Within PBEsol on HSE06 geometries, the In vacancy (V_In) in indium gallium zinc oxide InGaZnO4 (P2/m, #10) (Ga and Zn ordered in rows, charge -1, spin 1, on the In site with 6 O at a mean 2.19 Å, about C2h symmetry, nucleus: O with 1 Zn at 2.02 Å and 2 In at 2.23 Å, with the most spin, mean of 2 alike) (remark: this charge is never the stable one) is found to have a ¹⁷O Fermi contact term of -10.4 MHz, an electron–nuclear dipolar coupling constant T for ¹⁷O (A∥ = A_iso + 2T) of -41.4 MHz, an oxygen-17 quadrupole coupling constant (QCC) of -8.19 MHz and an integrated spin magnetization in the atom's Voronoi volume of 0.581 electrons.

Within optB86b-vdW on r2SCAN geometries, W diffusion by exchange with a vacancy in molybdenum carbide Mo2C (Pbcn, #60) (Mo-site substitution plus Mo vacancy, a < c < b cell convention, element-rich limits at the elemental phases or spontaneous vacancy onset, ignoring other compounds) (remark: the same calculation in r2SCAN missed its lab check; diffusion in real samples may be far faster) is found to have an activation energy of diffusion with equilibrium vacancies, Mo-rich of 5.43 eV and an activation energy of diffusion with equilibrium vacancies, C-rich of 5.15 eV.

diffusion of the Al self-interstitial along the Σ3 (112)[1-10] symmetric tilt grain boundary in CsCl-type RhAl was studied in PBEsol (remark: not checked against measurements), where its defect segregation energy with respect to bulk RhAl (negative = bound) equals -3.05 eV.

Within r2SCAN+rVV10, rock-salt MgO with 5 Be for Mg in 16 formula units (one quasi-random cell, stress-free, space group P1, pseudocubic axes a ≤ b ≤ c) (remark: this method missed its lab check) is found to have a frequency of the soft mode polarized along a of 126 cm^-1, a b-axis soft-mode frequency of 428 cm^-1, a soft-mode frequency along the c axis of 323 cm^-1, a ratio of the soft-mode dielectric strength to the ionic permittivity along a of 0.47, a soft-mode share of the b-axis lattice permittivity of 0.17 and a proportion of the ionic dielectric response along c arising from the soft phonon of 0.07.

Within r2SCAN+rVV10, an isolated AlN(10-10) slab of 5 cation planes built from the P6_3mc wurtzite phase (pristine surface) (remark: the same calculation in HSE06 missed its lab check; the k-mesh can miss a band edge) is found to have a mean bulk-based ionization potential (IP) of the top and bottom surfaces of 6.40 eV.

A free-standing 0.45 nm diameter [0001] nanowire of Co (P63/mmc) (6 atoms per repeat) was studied in PBEsol, where its N_broken/N_bulk for bonds no longer than 2.92 Å in the ideal cut equals 50 % and its proportion of under-coordinated atoms in the unrelaxed, as-cut geometry equals 100 %.

a shorted MIM capacitor with a wurtzite AlN(0001) dielectric and Cu(110) electrodes (8-cation-layer monodomain film, abrupt interfaces, face-centered cubic copper strained to match, polarization pointing from the first layer to the last) was studied in r2SCAN+rVV10 (remark: not checked against measurements), where its layer-resolved density of states at E_F for cation layer 1 equals 0.0031 per eV per cation, its layer-resolved density of states at E_F for cation layer 2 equals 0.00097 per eV per cation, its layer-resolved density of states at E_F for cation layer 3 equals 0.00010 per eV per cation, its layer-resolved density of states at E_F for cation layer 4 equals 1.4e-05 per eV per cation, its layer-resolved density of states at E_F for cation layer 5 equals 6.3e-05 per eV per cation and its layer-resolved density of states at E_F for cation layer 6 equals 0.00045 per eV per cation.

Within HSE06 + transition-state theory with a kT/h prefactor, a three-coordinated Si dangling-bond site (all three neighbours O) near the interface of SiO2 on a Si(001) substrate, interface model 2 (2.6 Å into the amorphous SiO2 from interface 1, total charge 0, reaction: Si• + H2 → Si-H + H) (remark: one path at one site in one model; the reactants have a lower arrangement; this method missed its lab check) is found to have a common logarithm of the forward rate coefficient in s⁻¹, with zero-point correction, at 125 °C of 9.3 and a common logarithm of the forward rate coefficient in s⁻¹, with zero-point correction, at 400 °C of 11.0.

Within PW6B95-D3(BJ)//ωB97X-D3(BJ), the complexed product pair [Si(CH3)3(OSiH2OSiH2OH)···CH3OH] from the reaction of Si(CH3)3(OCH3) with HOSiH2OSiH2OH in the gas phase (singlet; second reactant: a molecular model of a pair of neighbouring silanols; surface modeled: silica) (remark: not checked against measurements) is found to have a H_rel (298 K, separated reactants as zero) of -66.4 kJ mol⁻¹.

Within r2SCAN, cleavage fracture on a (110) plane decorated with S_Mo substitutional defects in Mo (Im-3m, #229) (3.56 S atoms/nm² (1 per 4 primitive surface cells), charge-neutral supercell, cleaved between atomic layers 2.23 Å apart) (remark: not checked against measurements) is found to have a relaxed work of separation W_sep (both surfaces combined) of 4.37 J m-2.

Within r2SCAN ΔSCF on r2SCAN+rVV10 geometries, a Cl atom (in Cl3Hf; bonded to Hf, and to 2 La of the surface) of the adsorbed product of the step HfCl4 → HfCl3* + Cl* on bare hexagonal La2O3(0001) (coverage 0.83 per nm²) (remark: not checked against measurements; the product may have lower forms; a little less sure, as it converged slowly) is found to have a ΔBE(Cl 2p3/2) vs. Cl bonded to Hf in HfCl4(g) of -2.89 eV and a Cl 2p3/2 core-level shift minus its initial-state part, relative to Cl bonded to Hf in gas-phase HfCl4 of -1.24 eV.

the ionic dissociation of H3PO2 in liquid H2O yielding H2PO2⁻ + H⁺ (ligand, in any protonation state: hypophosphite) was studied in r2SCAN-D4/SMD//B3LYP-D4 with 12 explicit outer waters (remark: the method's mean absolute error on like measurements is 2.0 log units), where its −log₁₀ K_a (T = 25 °C) equals 1.3.